Calculated properties

Compound  Symmetry  Case  Theory  Density of states within about 0.4 eV of the Fermi energy [states/eV per atom]
Co2AuTe4 (cobalt gold telluride)  I41/amd, tetragonal  Br substituting for Te (Br_{Te}), site fraction 1/16  r²SCAN  0.330
MoRu3Ge4 (molybdenum ruthenium germanide)  R3, rhombohedral  -  SCAN+rVV10  0.600